First-principles data

Calculations on Ga₀.₇₅Sc₀.₂₅N (wurtzite), In content 12.5% of cation sites (stress-free, one quasi-random Ga30Sc12In6N48 cell) with r²SCAN+rVV10 (remark: not checked against measurements) yield a static permittivity perpendicular to c (at fixed strain) of 10.64 and a static permittivity along c (at fixed strain) of 12.80.
Calculations on [CeF₆]2− in water (octahedral, singlet) with ωB97M-V/SMD//B3LYP-D4 with no outer waters yield a Wiberg bond order from Ce to F of 0.77.
Calculations on the silicon–fluorine complex (Si_Hf–F_O) in hafnia (Pca2₁, orthorhombic) (in its lowest form at each charge) with r2SCAN meta-GGA (remark: not checked against measurements) yield a lowest principal value of the elastic dipole (positive if it expands the crystal) (charge -1, Fermi level at the valence band top) of 9.1 eV, a middle principal value of the elastic dipole (positive if it expands the crystal) (charge -1, Fermi level at the valence band top) of 12.1 eV and a highest principal value of the elastic dipole (positive if it expands the crystal) (charge -1, Fermi level at the valence band top) of 17.9 eV.
With scalar-relativistic LDA, we obtain for an isolated pair of neutral C and Sr atoms (lowest electronic state found, classical scattering by the repulsive part of the potential, by centre-of-mass energy) (remark: not checked against measurements) a momentum-transfer cross section (at 100 eV) of 2.49 Å², a momentum-transfer cross section (at 300 eV) of 1.44 Å², a momentum-transfer cross section (at 1000 eV) of 0.652 Å² and a momentum-transfer cross section (at 3000 eV) of 0.279 Å².
With dielectric-dependent range-separated hybrid r²SCAN, we obtain for an interstitial tungsten atom inside an isolated WSe₂ monolayer (2H polytype) with both in-plane lattice constants reduced by 2% (remark: a charge is only barely stable) a most stable charge with Fermi level in mid gap of 0.00 e, a highest stable charge of 2 e and a lowest stable charge of -1 e.
Calculations on gaseous SiF2(OSiH3) (name: difluoro(siloxo)silicon) with ωB97X-D3(BJ) yield a Hirshfeld charge on the central Si atom of 0.52 e, a Hirshfeld charge on each F atom of -0.19 e, a Hirshfeld charge on the siloxo ligand of -0.13 e, a Hirshfeld spin population on the central Si atom of 0.76, a Hirshfeld spin population on each F atom of 0.07 and a Hirshfeld spin population on the siloxo ligand of 0.10.
Calculations on the reaction MoOCl4 → MoOCl3* + Cl* at a full inhibitor layer of butanal (bound by butanal → C4H7O* + ½ H2; 5.9 per nm²) on clean Mo(110) (1.54 nm² cell) with rev-vdW-DF2//r²SCAN+rVV10 (remark: not checked against measurements; the inhibitors move aside, over an unknown barrier) yield a reaction energy (from the separated reactants to the adsorbed products) of -0.71 eV.
With HSE06 hybrid DFT, we obtain for interstitial As in zinc-blende CdS (F-43m) (remark: the guest may have taken a host atom's site) a distance from the As atom to its nearest neighbour, S (charge +3) of 2.28 Å and a distance from the As atom to its nearest neighbour, S (charge -1) of 2.23 Å.
Calculations on the reaction Cl* + H* → HCl(g) (recombinative desorption) at neighbouring atoms of two dimers in one row (Si-Cl and Si-H) on otherwise H-covered 2×1 Si(001) under an in-plane strain of +3.0% (2.51 nm² cell) with r²SCAN+rVV10 (remark: not checked against measurements) yield a reaction energy (to the separated products) of 3.11 eV, a reaction energy (to the adsorbed products, before desorption) of 2.90 eV and a desorption energy of the gaseous product of 0.21 eV.
With r2SCAN meta-GGA, we obtain for monoclinic HfO₂ (space group P21/c) with 50% Zr on the cation sublattice, the dopants stacked plane by plane in adjacent cation planes perpendicular to the c axis of the polar phase (stress-free, Hf16Zr16O64 cell) a mean static permittivity (at fixed strain) of 18.8, a lowest principal static permittivity (at fixed strain) of 15.5, a middle principal static permittivity (at fixed strain) of 19.5 and a highest principal static permittivity (at fixed strain) of 21.4.
With ωB97M-V//ωB97X-D3(BJ), we obtain for gaseous ZrF4(OH2) (name: aquatetrafluorozirconium) (remark: not checked against measurements) a vertical electron affinity of 0.02 eV, an adiabatic electron affinity (the anion is in loosely held pieces) of 0.31 eV and an anion vertical detachment energy (the anion is in loosely held pieces) of 2.34 eV.
With r2SCAN meta-GGA, we obtain for a-In-Zn-O (In:Zn = 5:1) containing an H_i defect (charge 0, with H bonded to Zn at 1.85 Å, and 2.18 Å from the nearest O) (remark: a learned potential made the glass) a Bader charge of H of -0.07 e.
With rev-vdW-DF2, we obtain for Al–ligand bond cleavage in Al(N(CH₃)₃)* to give Al* + N(CH₃)₃* on Cu(111) (remark: this method missed its lab check) an activation barrier from the adsorbed reactant of 0.81 eV.
Calculations on W_3 cluster supported on a MoSe₂ monolayer with r²SCAN+rVV10 (remark: this method missed its lab check; reactions weren't searched for, so a lower one may exist) yield an energy of a form that breaks surface bonds, relative to the lowest intact form of -2.13 eV.
With RPBE on rescaled r²SCAN geometries, we obtain for a free-standing 1.42 nm thick (111) film of Ag (Fm-3m) (6 atomic layers) (remark: this method missed its lab check on elements' work functions) a work function of 4.22 eV.
With harmonic transition-state theory on optB88-vdW//rev-vdW-DF2, we obtain for the reaction Ti(N(CH3)2)2* → Ti(CH3NCH2)(N(CH3)2)* + H* on Al-terminated Al3Ti(110) (remark: the same calculation in rev-vdW-DF2 missed its lab check on barriers; the barrier may be too low, as DFT didn't follow the whole path) a log10 of the forward rate constant in s⁻¹ (200 °C) of 8.4, a log10 of the forward rate constant in s⁻¹ (300 °C) of 9.1 and a log10 of the forward rate constant in s⁻¹ (400 °C) of 9.6.